At the LC-ωPBE level, Pb3HgSnS5 in R3m shows a theoretical energy band gap of 4.5 eV.
At the mBEEF level, tetragonal TiSnO4 in I-4m2, no. 119 (+3% (001) biaxial strain) shows a theoretical Eg^dir of 3.018 eV.
At the DFT-PBEsol level, pyrite-type RuS2 shows a Poisson's ratio (Voigt–Reuss–Hill average) of 0.226, a polycrystalline P-wave velocity of 7.694 km/s, a vt (polycrystal) of 4.580 km/s and a ΘD (elastic) of 619.4 K.
At the MACE-MPA-0 (machine-learned potential) level, tetragonal CaMnRhP2 in I-4m2, no. 119 (ε_[100] = +1%, uniaxial) shows a strain energy per atom of 0.892 meV per atom and a uniaxial stress σ (positive in tension) of 1.824 GPa.